1. beta-Si$_{3}$N$_{4}$, palladium substitutional on silicon, total magnetic moment 3 μB for q = -1 and 2 μB for q = -2: DD-r2SCAN (remark: the spin is unsure; from an extrapolated curve; such barriers missed their lab check, and real ones can be far lower) classical hole capture barrier at charge -2 from the configuration coordinate diagram 2.40 eV
2. indium gallium zinc oxide (InGaZnO$_{4}$) (space group #10), silver substitutional on gallium, ordered cations, spin moment of 1 μB in the +1 charge state and 0 μB in the 0 charge state: DD-r2SCAN (remark: from an extrapolated curve; such barriers missed their lab check, and real ones can be far lower) electron capture barrier E$_{b}$ (classical, CCD, initial charge state q = +1) 1.03 eV